{"compound": "LiAuH2", "space_group": "R-3m, No. 166", "method": "PET-MAD-S 1.6 (machine-learned potential)", "remark": "without LO-TO splitting", "top optical phonon [cm⁻¹]": 2044}